DFT results

r2SCAN+rVV10 run on distorted form of the adsorbate-free c-TaN(100) surface, surface Ta atom (bonded to 5 N, and to Br of the adsorbate; 0.5 Å below the adsorbate-free surface's top heavy atom) beside reacted HBr (split into Br (on Ta) and H (on Ta)), adsorbed at a surface density of 0.65 × 10¹⁴ per cm² (remark: the thin slab distorts; the surface is metastable, as it has a lower form; other products may be lower) finished: d_min(Ta–N) = 2.16 Å, maximum Ta–N bond length = 2.34 Å, interatomic distance of the Ta-Br bond (substrate to adsorbate) = 2.56 Å